At the r2SCAN meta-GGA level, Y2GaSi2 (No. 71) shows a reflectance at a wavelength of 450 nm of 51 %, a reflectance at a wavelength of 550 nm of 54 %, a reflectance at a wavelength of 633 nm of 54 % and a reflectance at a wavelength of 650 nm of 53 %.
At the r2SCAN meta-GGA level, InGa5Al (P4/mmm) shows a reflectance at a wavelength of 450 nm of 88 %, a reflectance at a wavelength of 550 nm of 87 %, a reflectance at a wavelength of 633 nm of 88 % and a reflectance at a wavelength of 650 nm of 88 %.
At the r2SCAN meta-GGA level, MgIn3Ga4 (No. 12) shows a reflectance at a wavelength of 450 nm of 86 %, a reflectance at a wavelength of 550 nm of 86 %, a reflectance at a wavelength of 633 nm of 84 % and a reflectance at a wavelength of 650 nm of 84 %.
At the r2SCAN meta-GGA level, ZrPd3In2 (No. 164) shows a reflectance at a wavelength of 450 nm of 42 %, a reflectance at a wavelength of 550 nm of 44 %, a reflectance at a wavelength of 633 nm of 52 % and a reflectance at a wavelength of 650 nm of 51 %.
At the r2SCAN meta-GGA level, Pd2Ag5Ga (No. 55) shows a reflectance at a wavelength of 450 nm of 53 %, a reflectance at a wavelength of 550 nm of 63 %, a reflectance at a wavelength of 633 nm of 75 % and a reflectance at a wavelength of 650 nm of 77 %.
According to r2SCAN meta-GGA, Mo5Cr3 (No. 65) has a reflectance at a wavelength of 450 nm of 59 %, a reflectance at a wavelength of 550 nm of 59 %, a reflectance at a wavelength of 633 nm of 60 % and a reflectance at a wavelength of 650 nm of 61 %.
According to r2SCAN meta-GGA, HfRh8 (I4/mmm) has a reflectance at a wavelength of 450 nm of 64 %, a reflectance at a wavelength of 550 nm of 70 %, a reflectance at a wavelength of 633 nm of 75 % and a reflectance at a wavelength of 650 nm of 76 %.
According to r2SCAN+rVV10, Sr3Rh2Sb4 (No. 12) has a reflectance at a wavelength of 450 nm of 40 %, a reflectance at a wavelength of 550 nm of 46 %, a reflectance at a wavelength of 633 nm of 48 % and a reflectance at a wavelength of 650 nm of 48 %.
According to r2SCAN meta-GGA, NdAuPb (No. 194) has a reflectance at a wavelength of 450 nm of 47 %, a reflectance at a wavelength of 550 nm of 48 %, a reflectance at a wavelength of 633 nm of 54 % and a reflectance at a wavelength of 650 nm of 55 %.
At the r2SCAN+U level, BaPuTi2O6 (No. 123) shows a reflectance at a wavelength of 450 nm of 14 %, a reflectance at a wavelength of 550 nm of 13 %, a reflectance at a wavelength of 633 nm of 11 % and a reflectance at a wavelength of 650 nm of 10 %.
At the r2SCAN meta-GGA level, U2Co2Sn (P4/mbm) shows a reflectance at a wavelength of 450 nm of 55 %, a reflectance at a wavelength of 550 nm of 57 %, a reflectance at a wavelength of 633 nm of 58 % and a reflectance at a wavelength of 650 nm of 58 %.
At the r2SCAN meta-GGA level, Y2CoAl4Si2 (No. 139) shows a reflectance at a wavelength of 450 nm of 44 %, a reflectance at a wavelength of 550 nm of 45 %, a reflectance at a wavelength of 633 nm of 46 % and a reflectance at a wavelength of 650 nm of 46 %.
At the r2SCAN meta-GGA level, TmNi10Si2 (P4/nmm) shows a reflectance at a wavelength of 450 nm of 59 %, a reflectance at a wavelength of 550 nm of 61 %, a reflectance at a wavelength of 633 nm of 61 % and a reflectance at a wavelength of 650 nm of 61 %.
At the r2SCAN meta-GGA level, BaCa2Ag2 (No. 11) shows a reflectance at a wavelength of 450 nm of 50 %, a reflectance at a wavelength of 550 nm of 59 %, a reflectance at a wavelength of 633 nm of 65 % and a reflectance at a wavelength of 650 nm of 66 %.
At the r2SCAN meta-GGA level, LaNi2Ir (No. 160) shows a reflectance at a wavelength of 450 nm of 51 %, a reflectance at a wavelength of 550 nm of 55 %, a reflectance at a wavelength of 633 nm of 60 % and a reflectance at a wavelength of 650 nm of 61 %.
At the r2SCAN meta-GGA level, BaAu2Ga3 (No. 12) shows a reflectance at a wavelength of 450 nm of 57 %, a reflectance at a wavelength of 550 nm of 60 %, a reflectance at a wavelength of 633 nm of 64 % and a reflectance at a wavelength of 650 nm of 64 %.